Simulation summary

r²SCAN run on hexagonal B2 Ir3 Tb1 [P6/mmm, no. 191] finished: absolute value of the nuclear quadrupole coupling constant of boron = 0.293 MHz, highest zero-field quadrupole resonance frequency of the B nuclei = 0.147 MHz
r²SCAN run on tetragonal Ir1 Li2 Pd1 Sc2 Sn2 [P-4m2, no. 115] finished: absolute value of the nuclear quadrupole coupling constant of iridium = 40.6 MHz, highest zero-field quadrupole resonance frequency of the Ir nuclei = 20.3 MHz
r²SCAN run on orthorhombic Ir2 Nb3 Ru1 [Cmmm, no. 65] finished: absolute value of the nuclear quadrupole coupling constant of iridium = 182 MHz, highest zero-field quadrupole resonance frequency of the Ir nuclei = 91.2 MHz
r²SCAN run on TcAuAl2 [P4/mmm] finished: absolute value of the nuclear quadrupole coupling constant of gold = 450 MHz, highest zero-field quadrupole resonance frequency of the Au nuclei = 225 MHz
r²SCAN run on tetragonal Ca2 Ir1 P4 Rh3 [P-4m2, no. 115] finished: absolute value of the nuclear quadrupole coupling constant of iridium = 91.3 MHz, highest zero-field quadrupole resonance frequency of the Ir nuclei = 45.6 MHz
r²SCAN run on monoclinic Gd1 Li4 O6 Os1 [C2, no. 5] finished: absolute value of the nuclear quadrupole coupling constant of osmium = 57.4 MHz, highest zero-field quadrupole resonance frequency of the Os nuclei = 32.2 MHz
r²SCAN run on cubic Au3 Ca1 Ga1 [Pa-3, no. 205] finished: absolute value of the nuclear quadrupole coupling constant of gold = 256 MHz, highest zero-field quadrupole resonance frequency of the Au nuclei = 133 MHz
r²SCAN run on monoclinic Ir1 Ni1 Y3 [C2/m, no. 12] finished: absolute value of the nuclear quadrupole coupling constant of iridium = 363 MHz, highest zero-field quadrupole resonance frequency of the Ir nuclei = 189 MHz
r²SCAN run on hexagonal Au3 Ti1 Zn5 [P63/mcm, no. 193] finished: absolute value of the nuclear quadrupole coupling constant of gold = 281 MHz, highest zero-field quadrupole resonance frequency of the Au nuclei = 147 MHz
r²SCAN run on SrOsO4 [Pbcm] finished: absolute value of the nuclear quadrupole coupling constant of osmium = 922 MHz, highest zero-field quadrupole resonance frequency of the Os nuclei = 498 MHz
r²SCAN run on orthorhombic Ir1 Mg2 O8 Pt1 [Cmmm, no. 65] finished: absolute value of the nuclear quadrupole coupling constant of iridium = 391 MHz, highest zero-field quadrupole resonance frequency of the Ir nuclei = 196 MHz
r²SCAN run on tetragonal Au1 La1 Pt2 Si1 [P4/nmm, no. 129] finished: absolute value of the nuclear quadrupole coupling constant of gold = 72.0 MHz, highest zero-field quadrupole resonance frequency of the Au nuclei = 36.0 MHz